- the reaction Rh(cyclo[C(CHCH3)CHCHCHCH])(cod)* → Rh(cod)* + cyclo[C(CHCH3)CHCHCHCH]* on Rh(111), cod: 1,5-cyclooctadiene: rev-vdW-DF2 d(Rh–C) at the transition state for the bond being cleaved 2.34 angstrom, magnitude of the TS imaginary frequency with the slab atoms held fixed 152 cm-1, transition-state net Bader charge of the adsorbate -0.03 e, ΔE_ZPE‡ for the forward reaction -0.04 eV